formula	case	functional	remark	log10 of the uptake selectivity for Mo(110) over SiO2 (ratio of rates) at 150 °C
clean Mo(110) compared with amorphous SiO2 with an OH density of 4.1 nm⁻²	initial uptake of Mo(CO)6 after the inhibitor benzotriazole (100 Pa; a full layer wherever it stays), gas-phase precursor at a pressure of 10 Pa	transition-state theory on rev-vdW-DF2//r2SCAN+rVV10 (no better than guessing on published processes)	this method missed its lab check on sticking probabilities; first steps on ideal surfaces, not a film's selectivity; one patch of a glass that a learned potential made; the slab has a lower form; this approach missed its lab check on selectivity; uptake on Mo(110) is rough; uptake on SiO2 may be too low	15.4